amorphous InGaZnO$_{4}$ quenched at 3 K/ps, In atom (bonded to 5 O; 3.54 Å from the defect) at interstitial H (charge +1; as a hydroxyl; nearest metals Ga at 2.3 Å, Zn at 2.4 Å, Zn at 2.5 Å, Ga at 2.6 Å and Zn at 3.2 Å); HSE06 on r²SCAN geometries (remark: such values missed their lab check, which had only other elements; a learned potential made the glass); ¹¹⁵In nuclear quadrupole coupling constant (C_Q) 268 MHz